First-principles data

| compound | space group | functional | energy of formation [eV/atom] |
|---|---|---|---|
| MgAs2O6 | P-31m | DFT-LDA | -1.97 |
| BaAg2SnTe4 | I222 | OFR2 | -0.58 |